Calculated properties

| Crystal | Symmetry | Functional | Result |
|---|---|---|---|
| Ba2InGa3 | Fmmm | DFT-r2SCAN | electronic density of states at the Fermi level N(E_F) 0.53 per eV per atom |
| IrS2 | P-1 | r2SCAN+rVV10 | Ir 5d orbital occupancy per atom 7.4; centroid of the occupied Ir 5d PDOS (E_F = 0) -3.91 eV; S 3p orbital occupancy per atom 4.3; centroid of the occupied S 3p PDOS (E_F = 0) -4.33 eV |
| Mg3GaSn4 | Pmmm | DFT-r2SCAN | shear elastic modulus 8.7 GPa; Young's modulus 24.7 GPa; transverse contraction ratio 0.42; calculated density 5.50 g cm⁻³; modulus of hydrostatic compression 51.1 GPa; universal anisotropy index A^U 1.2 |
| CuO4P | I-4 | DFT-r2SCAN | zz component of the O electric-field-gradient tensor in its principal axis system 11.6 ×10²¹ V/m²; O-site field-gradient asymmetry parameter 0.82; magnitude of e²qQ/h at the O site 7.18 MHz; highest zero-field quadrupole resonance frequency of the O nuclei 1.96 MHz |
| O8P2RuTl | R-3 | DFT-r2SCAN | in-plane (ab) electron effective mass 1.9 m0 |
| C13H13ClN4O | P-1 | r2SCAN+rVV10 | shear elastic modulus 6.6 GPa; Young's modulus 16.9 GPa; transverse contraction ratio 0.28; calculated density 1.52 g cm⁻³; modulus of hydrostatic compression 11.9 GPa; universal anisotropy index A^U 2.4 |
| RbTlS5 | Cm | DFT-HSE06 | calculated direct gap E_g^dir 2.56 eV; calculated E_gap with SO coupling 2.14 eV; calculated minimum direct band gap with spin-orbit coupling 2.49 eV |
| ZnCoO(PO4) | P-1 | r2SCAN+U shifted to the HSE06 gap | refractive index n at 37° from [100] (λ = 589 nm) 1.93; index of refraction at 589 nm along a principal axis tilted 50° from b 2.05; refractive index n in the crystallographic c direction at λ = 589 nm 2.60 |